DFT results

crystal & space group & functional & result \\
\hline
K4SnTe2Se2 & Pnma & r2SCAN+rVV10 & elastic modulus c$_{44}$ 11.2 GPa; elastic modulus c$_{55}$ 10.1 GPa; elastic modulus c$_{66}$ 12.0 GPa \\
SrCoNiSi$_{2}$ & I$\bar{4}$m2 & r2SCAN & elastic modulus c$_{11}$ 199 GPa; elastic modulus c$_{12}$ 25.0 GPa; elastic modulus c$_{13}$ 47.1 GPa; elastic modulus c$_{33}$ 73.1 GPa; elastic modulus c$_{44}$ 75.6 GPa; elastic modulus c$_{66}$ 60.8 GPa \\
SrSn$_{2}$Te$_{3}$ & Immm & r2SCAN+rVV10 & elastic modulus c$_{44}$ 5.7 GPa; elastic modulus c$_{55}$ 54.0 GPa; elastic modulus c$_{66}$ 12.9 GPa \\
La$_{3}$YO$_{6}$ & R$\bar{3}$ & r2SCAN & elastic modulus c$_{15}$ 4.6 GPa \\